Simulation summary

With DFT-r2SCAN, we obtain for Ca3Sb in No. 12 a calculated density of 2.91 g/cm^3, a formation energy ΔE_cp relative to the most competing phases of 28 meV atom⁻¹, a crystal binding energy relative to isolated atoms of 2.97 eV/atom and a density of states at the Fermi level of 0.25 per eV per atom. Calculations on Co3C2 in P-3m1 with DFT-r2SCAN yield a calculated density of 6.67 g/cm^3, a formation energy ΔE_cp relative to the most competing phases of 41 meV atom⁻¹, a crystal binding energy relative to isolated atoms of 5.84 eV/atom and a density of states at the Fermi level of 0.40 per eV per atom.